Calculations on a free-standing rhombohedral (R3) HfO₂(111) slab with 8 cation layers (indexed with a = 5.1 Å, b = 5.1 Å, c = 5.1 Å, no adsorbates, positive and negative faces defined by the polarization of the unrelaxed slab) with r2SCAN+rVV10 (remark: not checked against measurements; the film left that phase as it relaxed, and what it became depends on the search) yield an eff. coordination no., cation layer 7 from the positive-polarization side of 6.7 and an eff. coordination no., cation layer 8 from the positive-polarization side of 5.7. With r2SCAN+rVV10, we obtain for a slab model of the orthorhombic Pca21 ZrO₂ (011) surface (free-standing, 8 cation layers) (P ∥ c, F⁻(ads) on the P+ face and substitutional F_O on the P− face, 2 of each per 38 Å² cell) (remark: not checked against measurements; it may have no barrier to the lower form; only metastable) an eff. coordination no., cation layer 7 from the positive-polarization side of 6.5 and an eff. coordination no., cation layer 8 from the positive-polarization side of 4.8. With r2SCAN+rVV10, we obtain for a slab model of the orthorhombic Pca21 Hf₀.₅Zr₀.₅O₂ (011) surface (free-standing, 8 cation layers) (polar axis: c, ordering: alternate Hf and Zr planes, adsorbate loading per face: 1 H₂O per 37 Å²) (remark: not checked against measurements; it may have no barrier to the lower form; only metastable) an eff. coordination no., cation layer 7 from the positive-polarization side of 6.3 and an eff. coordination no., cation layer 8 from the positive-polarization side of 5.7.